Calculated properties

vdW-DF run on FeIr2Al4 (space group I4/mmm) finished: density of states N(E) averaged over approximately EF ± 0.2 eV = 0.284 states/eV per atom
HISS run on RhPdBi (space group P4/nmm) finished: density of states N(E) averaged over approximately EF ± 0.2 eV = 0.145 states/eV per atom
r2SCAN run on Mo2Rh3 (space group I4/mmm), fixed Hf2Rh3 cell finished: density of states N(E) averaged over approximately EF ± 0.2 eV = 1.419 states/eV per atom
LDA run on V3B4 (space group Immm), pressurized to 6 GPa finished: density of states N(E) averaged over approximately EF ± 0.2 eV = 0.407 states/eV per atom
rev-vdW-DF2 run on MgWMn2B4 (space group Pmmm) finished: density of states N(E) averaged over approximately EF ± 0.2 eV = 0.553 states/eV per atom
rVV10 run on TaTi2Se6 (space group C2/m) finished: density of states N(E) averaged over approximately EF ± 0.2 eV = 0.468 states/eV per atom
GFN1-xTB (tight binding) run on Si5Ge3C2 (space group Cm), pressurized to 12 GPa finished: density of states N(E) averaged over approximately EF ± 0.2 eV = 0.100 states/eV per atom
HSE06 run on In3PtAu2 (space group P4/mmm), fixed Mg3PtAu2 cell finished: density of states N(E) averaged over approximately EF ± 0.2 eV = 0.184 states/eV per atom
r2SCAN run on CaSn2Bi2 (space group R-3m), -3% biaxial strain in (10-10), no Poisson relaxation finished: density of states N(E) averaged over approximately EF ± 0.2 eV = 0.072 states/eV per atom, strain energy = 17.30 meV atom⁻¹, direction-averaged in-plane stress σip (positive for tension) = -3.081 GPa
PBEsol+SOC run on full-Heusler MnCo2Al finished: density of states N(E) averaged over approximately EF ± 0.2 eV = 0.550 states/eV per atom, maximum atom-resolved spin moment = 2.623 μB, largest single-atom μ_orb (magnitude) = 0.016 μB
BEEF-vdW run on TaNi (space group Pnma) finished: density of states N(E) averaged over approximately EF ± 0.2 eV = 0.885 states/eV per atom
LDA run on Ta2W3Al2 (space group R-3m) finished: density of states N(E) averaged over approximately EF ± 0.2 eV = 0.654 states/eV per atom